Calculated properties

gaseous Mg(tBu)Cl, name: (tert-butyl)chloromagnesium; ωB97M-V//ωB97X-D3(BJ); cation relaxation energy (E_relaxed − E_neutral geometry) -0.72 eV; E(anion//anion) − E(anion//neutral) -0.55 eV
Mo(CO)6* → Mo(CO)5* + CO* on Mo(110) precovered with 11.4 H atoms/nm², lateral cell area: 1.75 nm²; harmonic transition-state theory on optB88-vdW//rev-vdW-DF2 (remark: the same calculation in rev-vdW-DF2 missed its lab check on clean surfaces' barriers; may be too fast, as any rise to the separated fragments isn't counted); log10 of the forward rate constant in s⁻¹ at 200 °C 12.4; log10 of the forward rate constant in s⁻¹ at 300 °C 12.5; log10 of the forward rate constant in s⁻¹ at 400 °C 12.6; log10(sr) at 300 °C, with sr the reactive sticking coefficient without blocking by the layer 0.0
InGaZnO4 (amorphous), In atom (bonded to 5 O; 3.93 Å from the defect) at interstitial H (charge -1; as H on metal; nearest metals Zn at 1.6 Å, Zn at 1.8 Å, In at 2.7 Å, In at 2.7 Å and Zn at 3.2 Å); r2SCAN (remark: such values missed their lab check, which had only other elements; a learned potential made the glass; usually not the lowest form at this charge; includes a lasting rearrangement of the glass); ¹¹⁵In NQCC (C_Q) -129 MHz; electric field gradient asymmetry parameter 0.88
amorphous In-Ga-Zn oxide (In:Ga:Zn = 1:1:4), Ga atom (bonded to 4 O; 3.32 Å from the defect) at interstitial H (charge -1; as H on metal; nearest metals Zn at 1.6 Å, Zn at 1.9 Å, Zn at 2.6 Å, Zn at 2.8 Å and Zn at 2.9 Å); r2SCAN (remark: not checked against measurements; a learned potential made the glass; usually not the lowest form at this charge; includes a lasting rearrangement of the glass; without the cell's charged background, about 0.2 eV higher per unit of positive charge; with the core hole its sign may differ); ΔEB(Ga 1s, initial state) with respect to the pristine-film Ga average -0.41 eV; ΔEB(Ga 1s, initial state) with respect to the same site in the defect-free cell -0.09 eV
cubic BN, missing nitrogen atom (VN), charge +1, atom: N with 4 B at 1.52 to 1.59 Å, 2.5 Å from the defect; r²SCAN ΔSCF (remark: such values missed their lab check); ΔBE(N 1s) vs. defect-free bulk 0.74 eV; initial-state term of ΔEB(N 1s) (defective minus perfect crystal) 0.83 eV; screening contribution to the N 1s binding-energy shift with respect to the pristine crystal -0.09 eV
alpha-quartz SiO2 (P3221), Se on O's site, net spin 1 μB at charge -1 and 0 μB at charge -2, in a metastable form at charge -2; HSE06 (remark: one charge is never the lowest (negative U); it has rearranged away from the named sites; other motions may carry the capture; one vibration describes it poorly; such barriers missed their lab check, and real ones can be far lower); Marcus hole-capture barrier, q = -2 2.39 eV
loss of one H atom from adsorbed CH2NH2 to the Ni/Si-terminated NiSi(111) surface, leaving CHNH2* and H*; r²SCAN+rVV10//rev-vdW-DF2 (remark: the same calculation in rev-vdW-DF2 missed its lab check); barrier height from the adsorbed reactant to the transition state 1.41 eV
H-covered Si(111), reaction SiCl2(g) + H* → SiHCl2* (insertion in a surface bond) at a surface Si atom, 1.15 nm² cell; HSE06-D3(BJ)//r²SCAN+rVV10 (remark: not checked against measurements); surface reaction barrier from the adsorbed reactant, E_act 0.42 eV; transition state energy with respect to the isolated reactants -0.14 eV; reverse barrier height Eb,rev 1.96 eV; maximum uphill energy along the reaction pathway, from any state to any later one 0.42 eV
polar orthorhombic (Pca21) Hf0.25Zr0.75O2 with Ca on 3.12% of the cation sites and compensating vacancies on 1.56% of the O sites, stress-free, one quasi-random Zr24Hf7CaO63 cell, single domain, axis 1 the long one and 3 along the polarization as counted from fluorite; HSE06 (remark: not checked against measurements); piezo coefficient d33 -1.3 pm/V; piezo coefficient d31 -3.4 pm/V; piezo coefficient d32 -2.6 pm/V; piezo coefficient d15 -3.6 pm/V; piezo coefficient d24 6.7 pm/V; effective thin-film piezoelectric constant d33,f, clamped in plane, along c -3.03 pm/V
addition MoO2I2(g) + NH3(g) → Mo(NH2O)(OH)I2(g); PW6B95-D3(BJ)//ωB97X-D3(BJ) (remark: not checked against measurements; part of the path wasn't followed, so the barrier may be higher); H(TS) − H(separated reactants) at 298 K for triplet step 2 of 2 282.8 kJ mol⁻¹
H-covered Ru(0001) (θ = 1 ML, fcc sites), Ru atom (bonded to 4 O) of intact adsorbed RuO4, coverage 0.99 × 10¹⁴ cm⁻²; PBEsol ΔSCF on r²SCAN+rVV10 geometries (remark: its lab check passed, but had no case like this; at best metastable, as a reacted form is lower; less sure for a transition metal in a compound); Ru 3d5/2 binding energy (referenced to the Fermi level, calibrated to one measured line) 283.11 eV; Ru 3d5/2 core-level shift with respect to the substrate line 3.12 eV
α-AlF3(11-20), reaction Al(CH3)2* + F* + Al(CH3)3(g) → Al(CH3)3* + AlF(CH3)2(g) at a top Al atom (originally bonded to 5 F), A = 1.39 nm² per surface cell; RPBE//r²SCAN+rVV10 (remark: not checked against measurements; a state may be metastable; includes a rearrangement of the surface); reaction energy of the ligand uptake step 0.59 eV
4H-SiC(000-1) with H on all other sites, reaction SiH2Cl2(g) → SiHCl2* + H* (dissociative adsorption) at two neighbouring top atoms (bare C and bare C), lateral cell area of 0.98 nm²; transition-state theory on rev-vdW-DF2//r²SCAN+rVV10 (remark: r2SCAN+rVV10 missed its lab check on barriers; a spin crossing wasn't calculated; its electronic state is in doubt); log10 of the reaction rate per free site in s⁻¹ from the gas at 1 Torr and 1100 °C 3.8; log10 of the reaction rate per free site in s⁻¹ from the gas at 1 Torr and 1350 °C 3.7; log10 of the reaction rate per free site in s⁻¹ from the gas at 1 Torr and 1600 °C 3.7
clean (10-10)-oriented AlN surface, C atom (in CH3; bonded to 3 H, and to Al of the surface; one of 2 alike) of reacted InMe3 (split into CH3In (on N) and 2 × CH3 (on Al)), coverage 1.08 × 10¹⁴ cm⁻²; r²SCAN ΔSCF on r²SCAN+rVV10 geometries (remark: its lab check passed, but had no case like this; other products may be lower); BE(C 1s) relative to E_vac of the surface prior to adsorption (single-line experimental calibration) 288.17 eV
theta-Al2O3 (#12), nitrogen-on-oxygen substitution (NO), charge +2, spin 1/2, on the O site with 3 Al at a mean 1.83 Å, about C1 symmetry, nucleus: Al with 3 O at 1.72 to 1.75 Å and 1 N at 1.91 Å, 1.91 Å from the atom with the most spin; r²SCAN on HSE06 geometries; ²⁷Al CQ 8.76 MHz; Voronoi spin population of the atom 0.001 electrons
a free-standing (112) film of 8 cation layers cut from tetragonal (P42/nmc) HfO2, indexed on a 3.6 × 3.6 × 5.2 Å cell, with 1 HCl taken up on each face per 36 Å² cell; one-shot HSE06 on r²SCAN+rVV10 orbitals and geometries (remark: not checked against measurements; it may have no barrier to the lower form; only metastable); γ_surf (mean of both faces, relative to the crystal and free HCl at 0 K) 0.5 J m-2; ΔE vs. bulk m-phase (P21/c) and free HCl at 0 K 288.1 meV per cation; mean HCl uptake energy per molecule, relative to the adsorbate-free film (negative if downhill) -2.782 eV